Computed values

Within TM, the (1 1 0) ScZrRh₂ surface [Fm-3m] (11.4 Å thin film) (remark: doubtful: it includes the strain energy of another functional's geometry) is found to have a surface energy γ of 1.80 J m⁻².
the (1 1 0) HfZrMoIr surface [F-43m] (4.6 Å thin film) was studied in MACE-MPA-0 (machine-learned potential), where its surface energy γ equals 2.02 J m⁻².
the (1 1 0) AgInSn₂ surface [P4/mmm] (11.7 Å thin film) was studied in hybrid DFT (HSE06) (remark: doubtful: it includes the strain energy of another functional's geometry), where its surface energy γ equals 0.39 J m⁻².
the (1 1 0) tetragonal MgF₂ surface (9.8 Å thin film) was studied in HISS (remark: doubtful: it includes the strain energy of another functional's geometry), where its surface energy γ equals 0.70 J m⁻².
Within DFT (r2SCAN), the (0 1 0) BiIn₃Se₆ surface [P2₁/m] (4.1 Å thin film) is found to have a surface energy γ of 0.22 J m⁻².
Within SevenNet-0 (machine-learned potential), the (0 1 0) Cd₂HgTe₃ surface [Cc] (6.9 Å thin film) is found to have a surface energy γ of 0.14 J m⁻².
the (0 0 1) RuRh₂ surface [I4/mmm] (22.7 Å thin film) was studied in PET-OMAD-S (machine-learned potential), where its surface energy γ equals 2.37 J m⁻².
the (1 1 0) V₃W surface [Fm-3m] (10.6 Å thin film) was studied in r2SCAN-L (remark: doubtful: it includes the strain energy of another functional's geometry), where its surface energy γ equals 2.69 J m⁻².
the (1 0 0) BaPt₄Si₄ surface [I4/m] (8.4 Å thin film) was studied in BLYP (remark: doubtful: it includes the strain energy of another functional's geometry), where its surface energy γ equals 0.86 J m⁻².
Within SG4, the (001) surface of Ca2Ir2GaAl [C2/c] (8.3 Å film) (remark: doubtful: it includes the strain energy of another functional's geometry) is found to have a surface energy γ of 1.31 J m⁻².
The (11-20) surface of NbTi2SiC4 [P3m1] (4.9 Å film) was studied in hybrid DFT (HSE06) (remark: doubtful: it includes the strain energy of another functional's geometry), where its surface energy γ equals 1.99 J m⁻².
The (1 0 0) surface of okayamalite (Ca₂B₂SiO₇) (3.5 Å thin film) was studied in hybrid DFT (HSE06), where its surface energy γ equals 0.94 J m⁻².